{"compound": "Hf1 Sc1 Ti4 Zr2", "space_group": "No. 38", "method": "DFT-r2SCAN", "formation energy from the elements [eV/atom]": 0.0}
{"compound": "ordered ZnTe₀.₂₅Se₀.₇₅", "space_group": "No. 166", "method": "PBEsol+D3", "remark": "doubtful: it includes the strain energy of another functional's geometry", "formation energy from the elements [eV/atom]": -0.4}